PBE gives the (11-20) surface of ZrSiC2 in P63mc (6.6 Å film) an ionization potential (IP) of 3.46 eV.
PBE predicts that Sr2TiSnO6 in P4/mbm has a volume per atom of 13.0 Å^3/atom.
PBEsol gives orthorhombic magnesium germanium diarsenide in Pna21 a calculated energy band gap of 0.77 eV.
MACE-MPA-0 (machine-learned potential) predicts that tetragonal Sr2ZrRuO6 in I4/m has a volume per atom of 13.5 Å^3/atom.
PBEsol gives Nb_i^{×} in monoclinic TaNbO5 in Pm (biaxially strained by +1% in the (001) plane (ordered-cell indices), supercell of 28 atoms) a maximum host-atom displacement of 1.022 Å.
r²SCAN predicts that rhombohedral Co3Ge2SeS in R3m (remark: doubtful: it includes the strain energy of another functional's geometry) has a ΔE_mix vs. R-3m Co3Ge2Se2 and R-3m Co3Ge2S2 of 7.332 meV/atom.
PBEsol predicts that the (100) surface of tetragonal Cs2PdI6 in I4/mmm (13.8 Å thick layer) has an electron affinity (EA) of 5.26 eV.
r²SCAN gives P_S in cadmium thiogallate (CdGa2S4) (1 in every 20 substituted) a calculated max. energy gap near EF of 1.322 eV and a calculated HOMO-LUMO energy gap ΔEHL of 1.208 eV. As measured, undoped CdGa2S4 (I-4) has a band gap of 3.4 eV (indirect, optical absorption).